Simulation summary

| formula | space group | functional | cell volume per atom [Å^3/atom] |
|---|---|---|---|
| Mg3NbO5 | P1 | r2SCAN meta-GGA | 10 |